First-principles data

HSE06 predicts that a (001) slab of Ge2NiPd2V (P-4m2, No. 115) (19.9 Å slab) (remark: doubtful: it includes the strain energy of another functional's geometry) has a surface formation energy of 0.76 J/m2. SevenNet-0 (machine-learned potential) gives Cr7Mo6 (R-3m, No. 166) an atomic volume of 13.7 A^3/atom. r²SCAN+SOC predicts that Pb substituting for Nb in Mg4ZrNb3N8 (R-3m) (1 in 6) has a DOS within ~0.4 eV of EF of 0.273 states/eV per atom. LDA predicts that Zn substituting for In (site 2 of 5) in In5AlAs4Sb2 (P3m1) (1 in 15) (remark: doubtful: it includes the strain energy of another functional's geometry) has a substitution energy of 0.39 eV. HSE06 gives a (100) slab of RhSi2Ti2 (C2/m, No. 12) (8.6 Å slab) a DOS within ~0.2 eV of EF of 0.285 states/eV per atom. SOGGA gives Br5CeCs2I (Cm, No. 8) a Cs2CeBr6–Cs2CeI6 mixing energy (P-3m1 endmembers as reference) of 3.641 meV atom⁻¹. LDA predicts that C substituting for N (site 1 of 4) in ScIn3Al4N8 (C2) (1 in 16) has a total magnetic moment per cell of 1 Bohr magnetons and a maximum site-projected spin moment of 0.508 Bohr magnetons. r²SCAN gives a silicon-on-boron substitution (next to 4 N) in B5N3P2 (Imm2, No. 44) (1 of 35 replaced) an a of 2.848 Å, a lattice constant b of 14.46 Å, a cell length c of 3.946 Å, a mean distance between the dopant and its 4 nearest neighbours of 1.770 Å and a volume change per atom of 1.279 %. SOGGA gives the (11-20) surface of NaYTl2Cl6 (R-3) (7.5 Å film) (remark: doubtful: it includes the strain energy of another functional's geometry) a surface formation energy of 0.23 J/m2. AM05 predicts that the neutral hydrogen interstitial in LiRbTe (P4/nmm, No. 129) (calculated in a cell of 48 atoms) (remark: doubtful: differences from other cells or methods may come from unequal k-meshes, smearings or other settings) has a maximum site-projected spin moment of 0.216 Bohr magnetons. MACE-MPA-0 (machine-learned potential) predicts that a neutral hafnium-on-cobalt antisite (13-fold site) in BCo6Hf2 (P4/mmm, No. 123) (relative to the pure elements, supercell of 36 atoms) has an E_form of 0.42 eV. HSE06 predicts that a (11-20) slab of Cu2V (P6/mmm, No. 191) (8.3 Å slab) has a DOS within ~0.2 eV of EF of 0.626 states/eV per atom.